First-principles data

crystal  case  method  remark  activation barrier (from the adsorbed state) [eV]
amorphous SiO<sub>2</sub> with 4.1 OH/nm²  reaction Ru(PhEt)(Et-chd) → Ru(PhEt)* + Et-chd (Ru(PhEt)(Et-chd) = (1-ethyl-1,4-cyclohexadiene)(ethylbenzene)ruthenium) at a full inhibitor layer of (dimethylamino)trimethylsilane (bound by SiMe3(NMe2) + H* → SiC3H9* + C2H7N; 2.8 per nm²), 1.45 nm² cell  r2SCAN+rVV10  not checked against measurements; a higher saddle may lie on the way; crowded by its periodic images; from a constrained structure, not a true saddle; one patch of a glass that a learned potential made; the constraint may raise the top; the slab has a lower form; the top is only rough  4.10